CoCuO₃ (space group R-3, No. 148)
functional: DFT (PBEsol)
remark: without LO-TO splitting
highest phonon wavenumber at q = 0 (without LO–TO splitting): 610 cm-1

Sc₃SnN₂ (space group P6₃/mmc, No. 194)
functional: DFT-LDA
density of states within about 0.4 eV of the Fermi energy: 0.258 states/eV per atom

K₂LiInAs₂ (space group Cmce, No. 64), (110)-oriented surface, 4.9 Å thick
functional: optPBE-vdW
electron affinity χ: 2.87 eV

Ca₅MgZn₂ (space group Fmmm, No. 69), neutral Znᵢ defect, periodic cell with 32 atoms
functional: DFT (PBEsol)
density of states within about 0.4 eV of the Fermi energy: 0.940 states/eV per atom